The (001) surface plane of monoclinic RhPt₈Al₂ (C2/m) (slab thickness = 11.8 Å) was studied in HSEsol, where its calculated energy band gap equals 0.00 eV.